Computed values

1. dirhodium trisulfide (space group No. 167): derived from HSE06 under pressure (with r2SCAN's cells and pressures) fall in the excess of the least direct HSE06 gap over the band gap for 1% more volume 1 meV
2. CoRhS$_3$ (space group No. 148): derived from HSE06 under pressure (with r2SCAN's cells and pressures) fall in the excess of the least direct HSE06 gap over the band gap for 1% more volume 3 meV